We ran linear response in PBEsol on Cu2Sb [P4/nmm] and found that its electron-phonon coupling λ is 0.32.
We ran DFT (PBEsol) on Pt₄Zn₃Ge₅ [P-43m] and found that its phonon-limited resistivity at 300 K is 28.9 μΩ cm.
When Li5BiO5 [C2/m] is calculated with DFT (r2SCAN), the hole mass in the heaviest direction is 4.95 mₑ, the holes' distance to the next band at their edge is 0.60 eV, the electrons' least distance to the next band, among the states near their edge is 3.14 eV and the holes' least distance to the next band, among the states near their edge is 0.11 eV.
When LiHfS₂ [R-3m] is calculated with r2SCAN+rVV10, the density is 6.09 g/cm³, the energy above competing phases is 36 meV/atom, the cohesive energy is 5.32 eV/atom and the states at Fermi level is 0.29 per eV per atom.
When GeTeSe [I2₁2₁2₁] is calculated with r2SCAN+rVV10, the net magnetic moment is 0.00 μB/atom.
When CsBiSb [C2/m] is calculated with r2SCAN+rVV10, the formation energy is -0.40 eV/atom.
We ran r2SCAN+rVV10 on RbCuSe [Cmcm] and found that its computed band gap is 1.61 eV.
When TlRaLaF6 [I4mm] is calculated with DFT (r2SCAN), the volume is 19.9 Å³/atom.
Experiment gives NbBr5 (phase not stated) a band gap of 2.0 eV. When niobium pentabromide [C2/m] is calculated with r2SCAN+D4, the computed band gap is 1.73 eV.
We ran PBEsol with the coupling to phonons on Zr₂NbMoC₄ [P-6m2] and found that its Sommerfeld coefficient γ is 13.42 mJ/(mol K²).
We ran r2SCAN with spin-orbit coupling on K2PdBr4 [P4/mmm] and found that its spin splitting at the conduction edge in r2SCAN is 0.000 meV, its spin splitting at the valence edge in r2SCAN is 0.000 meV, its linear coefficient of the conduction edge's spin splitting in r2SCAN is 0.00 eV Å, its linear coefficient of the valence edge's spin splitting in r2SCAN is 0.00 eV Å and its valley splitting of the valence edge in r2SCAN is 0.000 meV.
We ran hybrid DFT (HSE06) on CdTaSbO6 [P312] and found that its formation energy is -1.93 eV/atom.